the gas-phase protolysis PtF5I + HI → PtF4I2 + HF by ωB97X-D3(BJ) -> entropy of reaction at 298 K and 1 bar 1.4 J/(mol K), change in zero-point energy on reaction 2.8 kJ mol⁻¹